Calculated properties

Task: estimate the PBEsol result for the band of the Mo-O stretch of O bonded to Mo (one mode per cell) at the reacting site after the step O-MoOCl3* + NH3 → O-MoOCl2(NH2)* + HCl (earlier: MoOCl4 binds at O-H and loses Cl as HCl) on α-cristobalite SiO2(101) slab bearing 4.9 single silanols (≡Si-OH) per square nanometer of surface (cell area 1.6 nm²) (remark: not checked against measurements; the product may have lower forms).
Answer: infrared intensity (per cell, field normal to the surface) 0.0 km/mol

Task: estimate the rev-vdW-DF2 result for the band of the C-H stretch of CH3 bonded to two Si (the highest in wavenumber of 3 such; one mode per cell) at the reacting site after the step SiMe3(NMe2) → SiMe3* + NMe2* on pristine β-Si3N4(0001) (cell area 1.5 nm²) (remark: not checked against measurements; the product may have lower forms).
Answer: infrared intensity (per cell, field normal to the surface) 0.0 km/mol

Task: estimate the PBEsol result for the band of the Si-H stretch of SiH bonded to three Si (the higher in wavenumber of 2 such; 3 modes per cell) at the reacting site after the step GaCl3(g) → GaCl2* + Cl* (at two bonded surface atoms (bare Si and bare Si)) on otherwise H-covered Si(110) (1.3 nm² cell) (remark: not checked against measurements; the product may have lower forms).
Answer: infrared intensity (per cell, field normal to the surface) 8.0 km/mol

Q: What does r2SCAN+rVV10 give for the band of the O-H stretch of hydrogen-bonded OH bonded to two Zn (one mode per cell) at the reacting site before the step O-H* + O-AlCl2* → (O)2AlCl* + HCl (earlier: AlCl3 monomer binds at O-H and loses Cl as HCl) on amorphous InGaZnO4 with 6.9 OH per nm² (1.2 nm² cell) (remark: not checked against measurements; one small patch, and a learned potential made the glass; other bonds also changed, which the equation doesn't show)?
A: The infrared intensity (per cell, field normal to the surface) is 22 km/mol.

Task: estimate the PBEsol result for the band of the antisymmetric Hf-O stretch of O bonded to three Hf and Mo (mixed with the antisymmetric Mo-F stretch of F bonded to Hf and Mo; the lower in wavenumber of 2 such; one mode per cell) at the reacting site after the step O-H* + MoF6 → O-MoF5* + HF on hydroxylated monoclinic HfO2(-111), with 2.3 terminal OH and 2.3 bridging OH per nm² (1.3 nm² cell) (remark: not checked against measurements; other bonds also changed, which the equation doesn't show; the product may have lower forms; less sure, as it couples to atoms that were held; rough, from few k-points).
Answer: infrared intensity (per cell, summed over both in-plane directions) 77 km/mol

Q: What does PBEsol give for the band of the antisymmetric deformation of CH3 bonded to Si (2 modes per cell) at the reacting site after the step SiMe3(NMe2) → SiMe3* + NMe2* on clean Mo(110) (cell area 1.1 nm²) (remark: not checked against measurements; the product may have lower forms)?
A: The infrared intensity (per cell, field normal to the surface) is 0.4 km/mol.